When YCd2PO6 [R-3] is calculated with PBEsol (remark: without LO-TO splitting), the highest zone-center phonon is 785 cm⁻¹.
We ran HSE06 on Mg<sub>2</sub>PdNi [P4/mmm, tetragonal] (remark: doubtful) and found that its mean Fermi velocity is 7.438 10⁵ m/s.
We ran PBEsol on ordered TiTaSi<sub>0.25</sub>Ge<sub>0.75</sub> [Amm2, orthorhombic] (+2.4% isotropic strain within the (100) plane) and found that its volume is 17 Å³ per atom.
We ran r²SCAN+D3(BJ) on ordered SnS<sub>0.25</sub>Se<sub>1.75</sub> [P3m1, trigonal] (lattice fixed to that of Pt<sub>4</sub>SSe<sub>7</sub>) (remark: without LO-TO splitting) and found that its highest zone-center phonon is 336 cm⁻¹.
We ran PET-OMat-S (machine-learned potential) on CaZnGa<sub>3</sub> [I-4m2, tetragonal] and found that its volume is 20 Å³ per atom.
When Rb<sub>2</sub>FeBr<sub>4</sub> [I4/mmm, tetragonal] is calculated with MACE-MPA-0 (machine-learned potential) (remark: not the ground state), the formation energy is -1.3 eV per atom.
We ran HSE06 on FeAuF6 [R-3] (-1.6% biaxial strain in the (10-10) plane) and found that its volume is 14 Å³ per atom.
We ran PET-OMat-S (machine-learned potential) on Ru<sub>3</sub>RhAu<sub>4</sub> [C222, orthorhombic] and found that its formation energy is 0.4 eV per atom.